Simulation summary

With HSE, we obtain for Sn2GeO6 (P42/mnm) a calculated energy gap of 3.02 eV. Calculations on Ba3In2O5Cl2 (I4/mmm) with HSE yield a calculated energy gap of 3.00 eV. Calculations on PrAg3Te3 (R-3) with DD-RSH-CAM (remark: 4f levels left out) yield a calculated energy gap of 1.73 eV. Calculations on orthorhombic BiCd<sub>2</sub>O<sub>2</sub>(AsO<sub>4</sub>) (Cmc2<sub>1</sub>) with HSE yield a calculated energy gap of 3.31 eV.